Calculations on AgHg2InS4 in I-42m (uniaxial strain ∥ [001]: +3%) with PET-MAD-S 1.6 (machine-learned potential) (remark: without LO-TO splitting) yield a highest zone-center phonon frequency of 297 cm⁻¹.

Calculations on KBa2ReO6 in Fm-3m with vdW-DF-cx (remark: without LO-TO splitting) yield a highest zone-center phonon frequency of 850 cm⁻¹.

With PET-MAD-S 1.6 (machine-learned potential), we obtain for ordered Au2Sn0.5Si0.5Bi2 in Pm (remark: without LO-TO splitting) a highest zone-center phonon frequency of 325 cm⁻¹.

Calculations on Hg2AlBiO6 in R3 with PBEsol (remark: without LO-TO splitting) yield a highest zone-center phonon frequency of 571 cm⁻¹.

With CHGNet 0.3.0 (machine-learned potential), we obtain for YPd2Cd in P6_3/mmc (P = 9 GPa) (remark: without LO-TO splitting) a highest zone-center phonon frequency of 170 cm⁻¹.

With MACE-MPA-0 (machine-learned potential), we obtain for PbMgSnTe3 in Imm2 (remark: without LO-TO splitting) a highest zone-center phonon frequency of 173 cm⁻¹.

Calculations on HfIr in P4/mmm (with the lattice vectors of NbIr) with PBEsol+SOC (remark: without LO-TO splitting) yield a highest zone-center phonon frequency of 169 cm⁻¹.

Calculations on In5AlP4Sb2 in P3m1 (uniaxial strain ∥ [1-100]: +0.75%) with r2SCAN (remark: without LO-TO splitting) yield a highest zone-center phonon frequency of 428 cm⁻¹.

With rev-vdW-DF2, we obtain for Hf2NbAl in P4/mmm (remark: without LO-TO splitting) a highest zone-center phonon frequency of 294 cm⁻¹.

Calculations on TiFeCoSi in F-43m (+1.5% biaxial strain parallel to (001), zero out-of-plane strain) with MACE-MPA-0 (machine-learned potential) (remark: without LO-TO splitting) yield a highest zone-center phonon frequency of 331 cm⁻¹.

Calculations on CsRb2InBr3Cl in Pm with PBEsol (remark: without LO-TO splitting) yield a highest zone-center phonon frequency of 134 cm⁻¹.

With HSE06, we obtain for NaCrTiS4 in Cm (P = 5 GPa) (remark: without LO-TO splitting) a highest zone-center phonon frequency of 427 cm⁻¹.